Mn3Cr2O8 (space group C2/m) by r2SCAN+U => shear modulus 87.2 GPa, Young's modulus 216 GPa, Poisson ratio 0.24, density 4.85 g/cm³, hydrostatic bulk modulus 128 GPa, universal anisotropy index 0.40
RbV2O4(IO3)3 (space group Ima2) by r2SCAN shifted to the HSE06 gap => refractive index at 589 nm (along a) 2.56, refractive index at 589 nm (along b) 2.16, refractive index at 589 nm (along c) 2.15
Na2BePH (space group P21/m) by r²SCAN => hole mass (at 7° from the normal to the bc plane) 0.74 m_e, hole mass (along b) 2.0 m_e, hole mass (at 7° from c) 3.0 m_e
Ca3Ce2PuN6 (space group C2/m) by r²SCAN => site moments (Ce) 0.08 μB, site moments (Pu) 3.60 μB
BaAu2SnGe (space group P4/nmm) by r²SCAN => states at Fermi level with spin-orbit coupling 0.40 per eV per atom
HfRhSn (space group P-62m) by r²SCAN => volume 18.7 Å³/atom
TaFe3 (space group Fm-3m) by r²SCAN => states at Fermi level with spin-orbit coupling 0.59 per eV per atom, cohesive energy with spin-orbit coupling 5.35 eV/atom
SrNpTiO6 (space group P-31c) by r²SCAN => sizes of spin moments (with spin-orbit coupling, Np) 0.93 μB, net spin moment (with spin-orbit coupling) 0.94 μB per formula unit